Formula; Symmetry; Theory; Bulk modulus K [GPa]
C14H9N2Cl; P21; r2SCAN+D4; 11